Simulation summary

ScPd$_4$Ga$_2$Al (space group R$\bar{3}$m, rhombohedral) / r2SCAN / heat of formation -0.8 eV per atom